DFT results

- Zr3Fe2Rh, slab cut parallel to the (110) plane, ≈9-Å-thick layer, film plane {110} in the underlying cubic frame, outermost Fe exchanged for Ni: PBEsol density of states within about 0.2 eV of the Fermi level 0.770 states/eV per atom, spin polarisation near the Fermi level 14.64 %, largest spin moment on one atom 0.787 μB
- Pd2ZnIn (Fm-3m), (110) surface, 8.9 Å film: PBEsol density of states within about 0.2 eV of the Fermi level 0.429 states/eV per atom
- TaPt8(110) surface (No. 139), 11.8 Å thin film: HSE06 density of states within about 0.2 eV of the Fermi level 0.720 states/eV per atom
- VPt2S4Te2 (No. 12), ultrathin sheet, 2-layer: MS0 density of states within about 0.2 eV of the Fermi level 0.126 states/eV per atom, largest spin moment on one atom 1.445 μB